Simulation summary

Formula, Symmetry, Theory, Density of electronic states g(E) within roughly 0.4 eV on either side of the Fermi level [states/eV per atom]
WMoRu5Ir, C2, SOGGA11, 0.849